Calculated properties

amorphous HfO2 with 6.7 OH per nm², full inhibitor layer of 1,3-dimethylimidazol-2-ylidene (bound by IMe + H* → C5H9N2*), 1.19 nm² cell, 0.8 molecules per nm² by r2SCAN+rVV10 (remark: one more molecule would fit; one patch of a glass that a learned potential made) → absolute energy of the slab's highest occupied level (vs. vacuum) -4.90 eV, LUMO energy of the slab relative to the vacuum level -1.46 eV
single-silanol-terminated (101) surface of α-cristobalite SiO$_2$ with a hydroxyl density of 4.9 nm⁻², etch step (*O)3Si(SH) + HF(g) → (*O)2SiF(SH) + *OH (HF breaking the Si-O back bond), 1.63 nm² cell by r2SCAN+rVV10 → vacuum-referenced highest occupied eigenvalue of the slab prior to the step -7.30 eV, pre-reaction lowest unoccupied energy level of the slab with respect to vacuum -1.63 eV, Δμ$_⊥$ per cell (initial surface → adsorbed products, outward positive) 0.15 e Å
Si(111), with one H on each top Si atom, etch step (*Si)SiHCl2 → *SiH + SiCl2(g) (SiCl2 leaving), 1.15 nm² cell by r2SCAN+rVV10 (remark: its k-points omit Γ, so the gap may be too wide) → vacuum-referenced highest occupied eigenvalue of the slab prior to the step -5.31 eV, pre-reaction lowest unoccupied energy level of the slab with respect to vacuum -3.88 eV, position of the slab's highest occupied electronic level after the step and loss of any gaseous product (vacuum level set to zero) -5.05 eV
β-Si3N4(0001) with 6.0 NH2 and 6.0 NH per nm², after adsorbing 1.3 HF per nm², 1.50 nm² cell by r2SCAN+rVV10 → E$_{HOMO}$ of the slab (vs. vacuum level) -4.69 eV, CBM of the slab vs. vacuum -0.72 eV